{"formula": "monoclinic VMn2", "sg": "C2/m, no. 12", "xc": "PBEsol", "V/N [Å³/atom]": 11.1}
{"formula": "tetragonal CaCo2Si2", "sg": "I4/mmm, no. 139", "case": "+2.4% biaxial strain in the (001) plane", "xc": "r2SCAN", "V/N [Å³/atom]": 15.2}
{"formula": "Co2Fe3", "sg": "C2/m", "case": "+1.2% biaxial strain in the (001) plane", "xc": "HSE06", "V/N [Å³/atom]": 12.1}
{"formula": "tetragonal Mg4Zn2GeO8", "sg": "I4/mmm, no. 139", "xc": "r2SCAN+D3(BJ)-ATM", "V/N [Å³/atom]": 9.9}
{"formula": "orthorhombic PNO2F6", "sg": "Cmmm, no. 65", "case": "at 2 GPa", "xc": "r2SCAN+D3(BJ)", "V/N [Å³/atom]": 10.7}
{"formula": "rhombohedral ordered NbGa0.5Al1.5", "sg": "R-3m, no. 166", "xc": "BEEF-vdW", "V/N [Å³/atom]": 15.8}
{"formula": "CsRbMg2Bi2", "sg": "P4mm", "xc": "r2SCAN-L", "V/N [Å³/atom]": 37.2}
{"formula": "monoclinic Au2HgSiSSe3", "sg": "Cm, no. 8", "xc": "HSE06", "V/N [Å³/atom]": 26.3}